trigonal YLi3As2(10-10) surface (P-3m1), t_film = 10.9 Å | vdW-DF3-opt2 (remark: doubtful: it includes the strain energy of another functional's geometry) | surface energy: 1.32 J/m²
tetragonal YLa4Se5(001) surface (I4/m), t_film = 11.9 Å | r²SCAN+SOC (remark: doubtful: it includes the strain energy of another functional's geometry) | surface energy: 0.54 J/m²
tetragonal Cu3Ni4Ti(100) surface (I4/mmm), t_film = 5.5 Å | DFT-PBEsol | surface energy: 2.30 J/m²
wurtzite lithium bromide(10-10) surface, t_film = 10.7 Å | r²SCAN+rVV10 (remark: doubtful: it includes the strain energy of another functional's geometry) | surface energy: 0.27 J/m²
Hf4AlP (I422), (100) surface, 6.5 Å film | DFT-PBEsol | surface energy: 2.52 J/m²
Ti3NbFe2 (P4/mmm), (110) surface, 10.4 Å film | DFT-PBEsol | surface energy: 2.43 J/m²
orthorhombic CuY2Se(100) surface (Cmcm), t_film = 7.7 Å | DFT-r2SCAN | surface energy: 1.27 J/m²
Heusler AlPd2Sc(110) surface (Fm-3m), t_film = 8.9 Å | DFT-HSE06 (remark: doubtful: it includes the strain energy of another functional's geometry) | surface energy: 1.32 J/m²
monoclinic ZnCaAs(010) surface (C2/m), t_film = 4.2 Å | r²SCAN+rVV10 | surface energy: 0.84 J/m²
tetragonal In2Ca2Sr2N(110) surface (I4_1/amd), t_film = 9.1 Å | DFT-PBEsol | surface energy: 0.79 J/m²
tetragonal Pt4La4Sr(100) surface (I4/m), t_film = 14.3 Å | DFT-r2SCAN | surface energy: 0.72 J/m²
tetragonal CrPdO4(100) surface (I4_1md), t_film = 9.5 Å | DFT-HSE06 (remark: doubtful: it includes the strain energy of another functional's geometry) | surface energy: 0.88 J/m²